Simulation summary

Within PBE, a H-for-O substitution (H_O) (site 2 of 4) in YTaO4 in P21 (1 in 16) is found to have a net spin moment of the cell of 1 μB and a largest spin moment on one atom of 0.177 μB.
Within PBE, a N-for-C substitution (N_C) (site 2 of 3) in 6H-SiC (1 in 24) (remark: doubtful) is found to have a net spin moment of the cell of 0.254 μB and a largest spin moment on one atom of 0.013 μB.